DFT results

compound & system & functional & remark & result \\
\hline
Ta_i in amorphous Ta2N & largest-void insertion with ionic relaxation, mean of the per-site values & RPBE on r2SCAN geometries & not checked against measurements; a learned potential made the glass; the glass settled further at some sites & E_sol (ref. bulk Ta) 0.22 eV \\
bare TiN(100) & ordered monolayer of the phosphonic acid C12H27O3P (R-PO(OH)2 → RPO3H* + ½ H2, R = dodecyl), 4.48 molecules per nm², 2 per cell & r2SCAN+rVV10 on rev-vdW-DF2 geometries & this kind of calculation missed its lab check; such changes were mostly too negative & coating-induced work function change 0.55 eV \\
aqueous cleavage of the Si-O bond of Si(OH)2(O⁻)-OSiH3 (a cluster model of SiO2 in an alkali) by F⁻ & 3 extra explicit H2O, [etchant] = 1 M, associative pathway & LC-ωPBE-D3(BJ)/SMD//B3LYP-D4 & this method missed its lab check; the change with temperature is unreliable; continuum solvation is poor at so high a charge & decadic logarithm of the Eyring–Polanyi rate per bond in s⁻¹ at 80 °C with etchant at 1 mol dm⁻³ 1.9 \\
RuF4 on Ru(0001) & - & RPBE//rev-vdW-DF2 & the same calculation in rev-vdW-DF2 missed its lab check; some starts fell apart, so it may be short-lived & adsorbate binding energy (negative = attractive) -2.42 eV; ΔE_f (vs. Ru(s), HF(g), H2(g)) 1.15 eV \\